Computed values

## ScAu2Ga (P63/mmc)
r2SCAN results
density of electronic states at ε_F: 0.52 per eV per atom

## Rb7Au5H2 (No. 71)
r2SCAN results
density of electronic states at ε_F: 0.31 per eV per atom

## PtGaSi (No. 216)
r2SCAN results
density of electronic states at ε_F: 0.34 per eV per atom

## TiCo4Zn3 (No. 139)
r2SCAN results
density of electronic states at ε_F: 0.49 per eV per atom

## CaNi3AgB (No. 191)
r2SCAN results
density of electronic states at ε_F: 0.30 per eV per atom

## Sc3Zr3IrTe2 (No. 189)
r2SCAN results
density of electronic states at ε_F: 0.68 per eV per atom

## YbPdBi (No. 216)
r2SCAN+rVV10 results
density of electronic states at ε_F: 2.07 per eV per atom

## Cu2Sb3 (R-3c)
r2SCAN results
density of electronic states at ε_F: 0.37 per eV per atom

## V6FeIr (No. 38)
r2SCAN results
density of electronic states at ε_F: 0.59 per eV per atom

## Sr2Ag3InSn4 (No. 115)
r2SCAN results
density of electronic states at ε_F: 0.24 per eV per atom

## ZnGa4Al15 (No. 123)
r2SCAN results
density of electronic states at ε_F: 0.35 per eV per atom

## YZrFe8B2 (No. 191)
r2SCAN results
density of electronic states at ε_F: 0.52 per eV per atom